First-principles data

When a defect pair of a carbon dopant on a nitrogen site and a vacancy on the nitrogen sublattice in aluminium nitride (AlN) (charge +2, atom: N with 5 Al at 1.93 to 2.20 Å, 4.8 Å from the defect) is calculated with PBEsol ΔSCF on r²SCAN geometries (remark: such values missed their lab check), the core-level N 1s binding-energy shift (relative to the perfect crystal) is 1.35 eV.

When an N atom (in a molecule with no bond to the surface; bonded to 2 C and Mo; one of 4 alike) of intact adsorbed Mo(NMe2)4 on amorphous SiO$_2$ surface at a coverage of 4.1 OH per nm² (coverage 0.69 × 10¹⁴ cm⁻²) is calculated with PBEsol ΔSCF on r²SCAN+rVV10 geometries (remark: not checked against measurements; one small patch, and a learned potential made the glass; the surface is metastable, as it has a lower form; at best metastable, as a reacted form is lower), the core-level N 1s binding-energy shift (relative to N bonded to 2 C and Mo in gaseous Mo(NMe2)4) is 0.55 eV.